Calculated properties

We ran PBE0 on ordered In0.75Al0.25Sb (Pmm2) (-1.5% biaxial strain in the (100) plane) and found that its calculated minimum direct energy gap is 1.502 eV. When a sheet of In6Se5S is calculated with DFT-LDA, the calculated minimum direct energy gap is 1.819 eV. We ran DFT (PBE) on SnBi2Te4 (I-4m2) (on the lattice of GeBi2Te4) and found that its mean distance to the closest neighbouring atom is 3.090 Å and its avg. NN distance at the Sn site (6 neighbors) is 3.101 Å. When CoNiCu2 (Cmmm) is calculated with MACE-MPA-0 (machine-learned potential), the average volume per atom is 11 A^3/atom. We ran PET-OMat-S (machine-learned potential) on Sn3SeTe2 (I4/mmm) (+1.8% shear strain between [001] and [100]) and found that its total energy per atom referenced to zero strain is 0.261 meV/atom and its σ_shear is 0.168 GPa. When NbV4Si3 (I4/mcm) is calculated with rev-vdW-DF2, the E_f is -0.5 eV/atom. When ordered In0.5Ga0.5N (P3m1) (-1.2% uniaxial strain along [0001]) is calculated with GFN1-xTB (tight binding) (remark: without LO-TO splitting), the highest-frequency Γ mode without LO–TO splitting is 473 1/cm. We ran PBE+D3(BJ) on WMoSeTe3 (Pm) (+2% biaxial strain in the (001) plane) and found that its unit-cell edge length a is 6.278 Å, its lattice parameter b is 3.499 Å, its c is 12.98 Å, its calculated density is 8.637 g/cm^3, its mean distance to the closest neighbouring atom is 2.696 Å and its minimum distance from Mo to its nearest neighbors is 2.632 Å.